{"compound": "In2HfCl2Br4", "space_group": "C2/m", "method": "DFT (PBEsol)", "volume per atom [Å3/atom]": 29.6}